Simulation summary

With mTASK, we obtain for rhombohedral KHSe (R3m) a theoretical minimum direct band gap of 6.102 eV.